First-principles data

Formula  Symmetry  System  Functional  Remark  Electron effective mass [electron masses]
AgPO3  R-3  -  r2SCAN  -  0.42
ThOF2  Pmmn  -  PBEsol  -  2.39
orthorhombic Na₃ClI₂  Imm2, no. 44  -  PBEsol  -  0.38
HP1-SiS2  P21/c  +1.2% shear strain between [010] and [100]  rev-vdW-DF2  -  0.56
rhombohedral NaNCO  R3m, no. 160  (0001)-plane biaxial strain: +2.4%, cell clamped out of plane  LDA  -  0.62
monoclinic Pb₂Mg₂S₂TeSe  Pm, no. 6  -  mTASK  doubtful  0.21
rhombohedral Ti₃La₄O₁₂  R3̄, no. 148  biaxially strained by -3% in the (112̄0) plane  PBEsol  -  1.18
CaSnS2  Fd-3m  -  mBEEF  -  0.39